With HSE06, we obtain for Sc2TeSe2 [Immm] a calculated band gap E_g of 1.33 eV. Calculations on Ge2O6Ti [P42/mnm] with r²SCAN yield a calculated band gap E_g of 1.94 eV. Calculations on Be3Ni [P3m1] with linear response in r2SCAN yield a λ_ep of 0.22. With r²SCAN, we obtain for Ca2Ga2O5 [Ima2] a net magnetization of 0.00 μB per atom.